DFT results

GGA-PBEsol predicts that ZrTi2GeN (Cmcm) has a net magnetization of 0.0 μ_B/atom.

r²SCAN predicts that Sc2InN (P63/mmc) has a ρ(300 K) for 8 nm × 8 nm wire from r2SCAN of 25.0 μΩ·cm.